| formula | functional | remark | thermochemical threshold energy at 0 K [eV] |
|---|---|---|---|
| the gas-phase dissociative electron attachment e⁻ + CdCl → Cd + Cl⁻ | CCSD(T)//ωB97X-D3(BJ) | not checked against measurements | -1.72 |